Computed values

## SiWO₅ (space group Pm), +1% biaxial strain in the (001) plane
rev-vdW-DF2 results
volume: 13 Å³/atom